Q: What does r2SCAN+SOC give for LaSc<sub>2</sub>Al<sub>3</sub>(1 1 0) surface in P4/mmm, No. 123 (film thickness 4.9 Å)?
A: The electronic DOS in a window of about ±0.2 eV centered on the Fermi energy is 0.683 states/eV per atom.

Q: What does DFT-LDA give for the (001) surface of V4AgTe8 in F-43m (10.9 Å film)?
A: The vacuum work function is 5.24 eV.

Task: estimate the hybrid DFT (HSE06) result for the As<sub>Se</sub> defect (next to 3 Al) in a sheet of InAlSe<sub>3</sub> (4.76% As-doped) (remark: doubtful: a missing or small moment may come from starting with too little spin, or none).
Answer: computed widest DOS gap near the Fermi level E<sub>F</sub> 2.327 eV, net spin magnetic moment per cell 0.000 μ_B and maximum spin magnetic moment on a single atom 0.000 μ_B

Q: What does DFT (PBEsol) give for the V<sub>Zn</sub>[0] defect (next to 1 Hf, 1 Ni and 12 Zn) in HfNiZn<sub>11</sub> in P-1, No. 2 (26 atoms per supercell)?
A: The electronic DOS in a window of about ±0.4 eV centered on the Fermi energy is 0.359 states/eV per atom.

Task: estimate the PET-OMat-S (machine-learned potential) result for Mg<sub>2</sub>Cd<sub>3</sub>S<sub>4</sub>Te in R3m, No. 160.
Answer: formation energy per atom -0.82 eV atom⁻¹

Task: estimate the DFT (PBEsol) result for Cu2Al3 in P-3m1.
Answer: electronic DOS in a window of about ±0.4 eV centered on the Fermi energy 0.266 states/eV per atom

Task: estimate the r2SCANh result for Sc2AlIn3N6 in P31m (remark: doubtful: it includes the strain energy of another functional's geometry).
Answer: enthalpy of mixing ΔH<sub>mix</sub> from the P3m1 end members AlInN<sub>2</sub> and ScInN<sub>2</sub> -8.750 meV per atom

Task: estimate the MS-PBEl result for ZrNb<sub>3</sub>Ru in R3m, No. 160 (remark: doubtful: it includes the strain energy of another functional's geometry).
Answer: enthalpy of mixing ΔH<sub>mix</sub> from the R-3m end members Zr<sub>4</sub>Ru and Nb<sub>4</sub>Ru 76.91 meV per atom

Q: What does r2SCAN+D3(BJ) give for SrZrPd2 in P4/mmm?
A: The electronic DOS in a window of about ±0.4 eV centered on the Fermi energy is 0.571 states/eV per atom.

Task: estimate the DFT-LDA result for the (100) surface of Pb4GeSe5 in I4 (9.5 Å film) (remark: doubtful: it includes the strain energy of another functional's geometry).
Answer: surface energy per unit area 0.38 J m⁻²

Task: estimate the r2SCAN+D3(BJ) result for ScAgTe<sub>2</sub>(0 0 1) surface in P-42<sub>1</sub>m, No. 113 (film thickness 4.6 Å).
Answer: surface energy per unit area 0.32 J m⁻²

Q: What does hybrid DFT (HSE06) give for Nb<sub>5</sub>W<sub>4</sub>(1 0 0) surface in I4/mmm, No. 139 (film thickness 9.7 Å) (remark: doubtful)?
A: The electronic DOS in a window of about ±0.2 eV centered on the Fermi energy is 0.691 states/eV per atom.

Q: What does DFT-LDA give for the (010) surface of Ag3SeF2 in Immm (10.3 Å film)?
A: The computed electronic band gap is 0.00 eV.

Q: What does hybrid DFT (HSE06) give for the Ge<sub>Si</sub> defect in SrPdAuSi<sub>2</sub> in I-4m2, No. 119 (1 out of 10)?
A: The substitution energy E<sub>sub</sub> is -0.02 eV.

Q: What does DFT (PBEsol) give for FePd<sub>3</sub>Cu(1 0 0) surface in Cmcm, No. 63 (film thickness 7.8 Å) (remark: doubtful)?
A: The electronic DOS in a window of about ±0.2 eV centered on the Fermi energy is 0.713 states/eV per atom and the degree of spin polarisation around E<sub>F</sub> is -52.39 %.

Task: estimate the r2SCAN+rVV10 result for the V<sub>Fe</sub>[0] defect (next to 4 Fe, 7 Ni and 1 Pt) in Fe<sub>6</sub>PtNi<sub>5</sub> in Cmmm, No. 65 (36-atom cell, chemical potentials of the pure elements) (remark: doubtful: it includes the strain energy of another functional's geometry).
Answer: formation energy E<sub>f</sub> 2.01 eV

Q: What does DFT-LDA give for Ca substituting for Mg in Mg2C3 in C2/m (1 in 24) (remark: doubtful: it includes the strain energy of another functional's geometry)?
A: The substitution energy E<sub>sub</sub> is -0.71 eV.

Q: What does DFT (r2SCAN) give for ordered Cs<sub>0.8</sub>K<sub>0.2</sub>Au(1 1 0) surface in P4/mmm, No. 123 (film thickness 5.9 Å)?
A: The ⟨d<sub>NN</sub>⟩ is 3.438 Å, the film thickness t from the outermost nuclear positions is 3.219 Å and the shortest interatomic distance is 3.075 Å.

Task: estimate the hybrid DFT (HSE06) result for Sc<sub>3</sub>PtGa<sub>5</sub>(10-10) surface in P-62m, No. 189 (film thickness 5.7 Å).
Answer: electronic DOS in a window of about ±0.2 eV centered on the Fermi energy 0.724 states/eV per atom

Q: What does r2SCAN+SOC give for Cd substituting for In in Ti2InN in P63/mmc (1 in 8)?
A: The substitution energy E<sub>sub</sub> is 0.26 eV.

Task: estimate the r2SCAN+SOC result for NbAsSe in Immm.
Answer: computed electronic band gap 0.00 eV

Q: What does DFT (r2SCAN) give for the Mg<sub>Mn</sub> defect in L21 MnCo<sub>2</sub>Al (1 out of 8)?
A: The lattice constant a is 5.679 Å, the average nearest-neighbor distance at the 8-coordinate dopant site is 2.509 Å and the volumetric strain based on volume per atom is 0.925 %.

Task: estimate the DFT (r2SCAN) result for the In<sub>i</sub>[0] defect in In<sub>3</sub>Ga<sub>4</sub>P<sub>6</sub>As in Cm, No. 8 (28 atoms per supercell).
Answer: computed widest DOS gap near the Fermi level E<sub>F</sub> 0.955 eV and computed HOMO-LUMO gap 0.000 eV

Task: estimate the hybrid DFT (HSE06) result for a (001) surface slab of Y<sub>5</sub>InTe<sub>4</sub> (ca. 9 Å thick, in the ordered crystal's own setting, outermost In sites occupied by Tl).
Answer: electronic DOS in a window of about ±0.2 eV centered on the Fermi energy 0.319 states/eV per atom

Task: estimate the DFT-LDA result for Zr<sub>2</sub>RhNi<sub>6</sub>(0 0 1) surface in C2/m, No. 12 (film thickness 12.0 Å).
Answer: electronic DOS in a window of about ±0.2 eV centered on the Fermi energy 1.241 states/eV per atom

Task: estimate the hybrid DFT (HSE06) result for LaZr<sub>2</sub>Ga<sub>2</sub>(1 0 0) surface in I4/mmm, No. 139 (film thickness 4.3 Å).
Answer: electronic DOS in a window of about ±0.2 eV centered on the Fermi energy 1.322 states/eV per atom

Task: estimate the hybrid DFT (HSE06) result for Cs<sub>2</sub>ZnSnTe<sub>4</sub> in I-42m, No. 121.
Answer: formation energy per atom -0.77 eV atom⁻¹

Q: What does hybrid DFT (HSE06) give for the Se<sub>Sb</sub> defect (next to 1 Ga and 3 In) in In<sub>2</sub>Ga<sub>4</sub>AlSb<sub>7</sub> in Imm2, No. 44 (1 out of 14)?
A: The computed widest DOS gap near the Fermi level E<sub>F</sub> is 0.420 eV and the computed HOMO-LUMO gap is 0.000 eV.

Task: estimate the AM05 result for Ti<sub>3</sub>Pd<sub>5</sub> in P4/mmm, No. 123.
Answer: electronic DOS in a window of about ±0.4 eV centered on the Fermi energy 0.789 states/eV per atom

Q: What does PET-OMAD-S (machine-learned potential) give for ScZrRuGa(1 1 0) surface in P4mm, No. 99 (film thickness 9.2 Å)?
A: The surface energy per unit area is 1.66 J m⁻².

Task: estimate the r2SCAN+SOC result for the (100) surface of SnHg3S4 in I-42m (12.0 Å film) (remark: doubtful: it includes the strain energy of another functional's geometry).
Answer: surface energy per unit area 0.16 J m⁻²

Q: What does MACE-MPA-0 (machine-learned potential) give for the (110) surface of HfPd2Au in P4/mmm (7.3 Å film)?
A: The surface energy per unit area is 1.10 J m⁻².